Computed values

We ran DFT-r2SCAN on YPd5Se (P4/mmm) (+1.5% axial strain in the [001] direction) and found that its mean transverse strain is -0.599 %.
We ran HSE06+D3 on Ga4Al4Te3SeS4 (P3m1) (-3% axial strain in the [11-20] direction) and found that its mean transverse strain is 0.707 %.
When Ti4Ru2NiAl9 (P4mm) (+1% axial strain in the [001] direction) is calculated with DFT-r2SCAN, the mean transverse strain is -0.347 %.
When In3Al4AsBi6 (R3m) (-0.8% axial strain in the [0001] direction) is calculated with DFT-r2SCAN, the mean transverse strain is 0.181 %.
When ZnIn2GeO6 (R3) (-1.6% uniaxial strain along [0001]) is calculated with DFT-HSE06, the mean transverse strain is 0.264 %.
When In7GaSb8 (P-4m2) (-0.8% axial strain in the [110] direction) is calculated with DFT-r2SCAN, the mean transverse strain is 0.300 %.
We ran DFT-r2SCAN on V5Mo3 (P4/mmm) (-1.2% uniaxial strain along [001]) and found that its mean transverse strain is 0.372 %.
When tetragonal β-Bi2O3 (+0.5% axial strain in the [110] direction) is calculated with DFT-HSE06, the mean transverse strain is -0.059 %.
When La8As4Sb3P (I4/mmm) (+3% axial strain in the [001] direction) is calculated with DFT-r2SCAN, the mean transverse strain is -0.378 %.
We ran DFT-HSE06 on MgPbSnTe3 (P3m1) (+1.5% axial strain in the [0001] direction) and found that its mean transverse strain is -0.469 %.
When YSc2In2N5 (R3m) (+1.5% axial strain in the [0001] direction) is calculated with DFT-r2SCAN, the mean transverse strain is -0.280 %.
When La2Al2Pb3Ge (P3m1) (+0.8% uniaxial strain along [11-20]) is calculated with DFT-PBEsol, the mean transverse strain is -0.321 %.
We ran DFT-r2SCAN on Ta2Ir (I4/mmm) (-1% axial strain in the [001] direction) and found that its mean transverse strain is 0.417 %.
When ilmenite-type MgGeO3 (-1% axial strain in the [1-100] direction) is calculated with DFT-HSE06, the mean transverse strain is 0.272 %.
We ran DFT-r2SCAN on ScNi3Ga2 (P63/mmc) (-2% axial strain in the [0001] direction) and found that its mean transverse strain is 0.474 %.
We ran r2SCAN+D3(BJ) on V2Sn3S6Se4 (P3m1) (+2% axial strain in the [11-20] direction) and found that its mean transverse strain is -0.680 %.
We ran DFT-HSE06 on Ge3Si3N8 (R3) (-1.5% axial strain in the [0001] direction) and found that its mean transverse strain is 0.302 %.
When Cd3Mg3S2Se4 (P3m1) (-1% uniaxial strain along [11-20]) is calculated with DFT-HSE06, the mean transverse strain is 0.344 %.
When Ti3NbC2N2 (R3m) (-3% uniaxial strain along [11-20]) is calculated with DFT-r2SCAN, the mean transverse strain is 0.716 %.
When SrCa3Cu4 (P3m1) (+1% axial strain in the [1-100] direction) is calculated with DFT-r2SCAN, the mean transverse strain is -0.295 %.
We ran DFT-r2SCAN on hexagonal Cr2N (-1.6% axial strain in the [0001] direction) and found that its mean transverse strain is 0.619 %.
We ran DFT-r2SCAN on Sc2InSe (R-3m) (+3% axial strain in the [11-20] direction) and found that its mean transverse strain is -0.947 %.
We ran r2SCAN+rVV10 on GeSc4Se7 (P-3m1) (+0.75% uniaxial strain along [11-20]) and found that its mean transverse strain is -0.176 %.
We ran DFT-PBEsol on Hf2Pt2Co2ZnGa (P-4m2) (+2.25% axial strain in the [110] direction) and found that its mean transverse strain is -1.345 %.
When IrIn6O12 (R-3) (+0.5% axial strain in the [0001] direction) is calculated with DFT-r2SCAN, the mean transverse strain is -0.163 %.
We ran DFT-r2SCAN on Ta2WB6 (R-3m) (-1% axial strain in the [11-20] direction) and found that its mean transverse strain is 0.281 %.
When TaMoN (P4/nmm) (+2% axial strain in the [001] direction) is calculated with DFT-r2SCAN, the mean transverse strain is -0.443 %.
When Ba2LaRuO6 (R-3) (+2% uniaxial strain along [0001]) is calculated with DFT-HSE06, the mean transverse strain is -0.685 %.
We ran DFT-HSE06 on lithium niobite (LiNbO2) (-1.2% axial strain in the [11-20] direction) and found that its mean transverse strain is 0.241 %.
When Zr2TiSn2Se10 (P3m1) (-1.6% axial strain in the [1-100] direction) is calculated with HSE06+D3, the mean transverse strain is 0.329 %.
When Ta2Mo2S7Te (P3m1) (+1% axial strain in the [1-100] direction) is calculated with r2SCAN+D3(BJ), the mean transverse strain is -0.194 %.
We ran DFT-r2SCAN on TaCu5 (P-62m) (+3% axial strain in the [0001] direction) and found that its mean transverse strain is -0.582 %.